Simulation summary

With DFT-HSE06, we obtain for SrZn2Al6 in P4/mmm a near-Fermi-level density of states (DOS, window half-width ≈ 0.4 eV) of 0.350 states/eV per atom.
Calculations on HfTiCr$_4$ in F$\bar{4}$3m with DFT-HSE06 yield a near-Fermi-level density of states (DOS, window half-width ≈ 0.4 eV) of 0.430 states/eV per atom.
Calculations on a (0 1 0) slab of In$_4$AsSb$_3$ in C2/m (film 6.2 angstroms in thickness) with DFT-PBEsol yield a surface energy γ of 0.57 J/m^2.
With DFT (LDA), we obtain for the (110) surface of NbRhAu in I4mm (7.1 Å film) (remark: doubtful: it includes the strain energy of another functional's geometry) a surface energy γ of 1.89 J/m^2.
With rVV10, we obtain for a neutral Li interstitial (Li$_{i}$) in BSeS in P$\bar{1}$ (supercell size: 36 atoms) a net magnetic moment of the simulation cell (spin only) of 1 μB and a highest spin moment of any atom of 0.185 μB.
With mBEEF, we obtain for a (1 1 0) slab of YTaN$_2$O in Pmc2$_1$ (film 9.0 angstroms in thickness) an ionisation energy of 4.71 eV.
Calculations on a (1 0 1) slab of TaNb$_4$Si$_3$ in I4/mcm (film 9.0 angstroms in thickness) with r²SCAN+SOC yield a computed VBM–CBM gap of 0.00 eV.
Calculations on a neutral Zr monovacancy (V$_{Zr}$) in Zr$_4$Bi$_3$ in I$\bar{4}$3d (28-atom supercell, Zr-rich conditions) with DFT-HSE06 (remark: doubtful: it includes the strain energy of another functional's geometry) yield a formation energy E$_f$ of 0.76 eV.
Calculations on a (11$\bar{2}$0) slab of CaYPt$_4$In$_2$ in P$\bar{6}$m2 (film 4.5 angstroms in thickness) with HSE12 yield a near-Fermi-level density of states (DOS, window half-width ≈ 0.2 eV) of 0.407 states/eV per atom.
With DFT-HSE06, we obtain for a neutral Si monovacancy (V$_{Si}$) (next to 9 Si, 4 Ti and 1 W) in Ti$_3$WSi$_8$ in C222 (24-site supercell, all Δμ = 0 relative to the elemental phases) (remark: doubtful: it includes the strain energy of another functional's geometry) a formation energy E$_f$ of 2.14 eV.
Calculations on Au substituting for Ag in Mg2NiAg in P4/mmm (1 in 8) with optB88-vdW yield a near-Fermi-level density of states (DOS, window half-width ≈ 0.4 eV) of 0.411 states/eV per atom.
With r²SCAN+SOC, we obtain for Mg5RhCu4 in P4/mmm a near-Fermi-level density of states (DOS, window half-width ≈ 0.4 eV) of 0.295 states/eV per atom.